Calculated properties

[r2SCAN] KCuH2 in C2/m, +3% uniaxial strain along [001]: E_strained − E_unstrained = 1.663 meV per atom, tension-positive uniaxial stress = 1.113 GPa
[PET-OMAD-S (machine-learned potential)] intermetallic Ag2Al in P21/m: frequency of the lowest Γ-point optical mode (negative values denote imaginary frequencies) = 74.59 1/cm
[HLE16] barium lead zirconium oxide (BaPbZr2O6) in Imm2: calculated E_g = 3.72 eV
[rVV10] zirconium molybdenum sulfide (ZrMoS4) in Pm: bulk modulus K = 50 GPa